Computed values

When RhNiSi4 [R-3m] is calculated with DFT (LDA), the density of states N(E) averaged over approximately E_F ± 0.2 eV is 0.186 states/eV per atom.
In experiments on Bi2Te3 (rhombohedral, R-3m), the formation enthalpy is -18.7 kcal/mol (298 K). We ran optB88-vdW on dibismuth tritelluride [No. 160] and found that its formation energy from the elements is -0.23 eV/atom.